DFT results

Mg2Ni3P [R-3m, no. 166] by r²SCAN -> Ni–P nearest-neighbor distance 2.29 angstrom, Mg–Ni nearest-neighbor distance 2.65 angstrom
HoCuP2 [P4/nmm] by r²SCAN -> Cu–P nearest-neighbor distance 2.38 angstrom, closest P–P contact distance 2.61 angstrom, Ho–P nearest-neighbor distance 2.84 angstrom
La2MgCoO6 [R-3, no. 148] by r2SCAN+U -> Co–O nearest-neighbor distance 1.87 angstrom, Mg–O nearest-neighbor distance 2.03 angstrom, La–O nearest-neighbor distance 2.45 angstrom
Sr3IrO6 [P21/c] by r²SCAN -> Ir–O nearest-neighbor distance 1.93 angstrom, Sr–O nearest-neighbor distance 2.41 angstrom
AgAsS2 [R-3, no. 148] by r²SCAN -> As–S nearest-neighbor distance 2.23 angstrom, Ag–S nearest-neighbor distance 2.61 angstrom
Ba2SiSe2S2 [P2_1/m, no. 11] by r2SCAN+rVV10 -> Si–S nearest-neighbor distance 2.11 angstrom, Si–Se nearest-neighbor distance 2.28 angstrom, Ba–S nearest-neighbor distance 3.19 angstrom
Nd2HgO4 [C2/m, no. 12] by r²SCAN -> Hg–O nearest-neighbor distance 1.98 angstrom, Nd–O nearest-neighbor distance 2.32 angstrom
TlScMo2O8 [P-3m1, no. 164] by r²SCAN -> Mo–O nearest-neighbor distance 1.72 angstrom, Sc–O nearest-neighbor distance 2.09 angstrom, Tl–O nearest-neighbor distance 2.97 angstrom
orthoferrite YbFeO3 [Pnma, no. 62] by r2SCAN+U -> Fe–O nearest-neighbor distance 2.00 angstrom, Yb–O nearest-neighbor distance 2.19 angstrom
SrCa2WN4 [Pbca] by r²SCAN -> W–N nearest-neighbor distance 1.86 angstrom, Ca–N nearest-neighbor distance 2.36 angstrom, Sr–N nearest-neighbor distance 2.57 angstrom
ordered InAs0.5P0.5 [P-4m2, no. 115] by r2SCAN+rVV10 -> In–P nearest-neighbor distance 2.56 angstrom, In–As nearest-neighbor distance 2.62 angstrom
GdCuO3 [R-3c] by r²SCAN -> Cu–O nearest-neighbor distance 1.94 angstrom, Gd–O nearest-neighbor distance 2.28 angstrom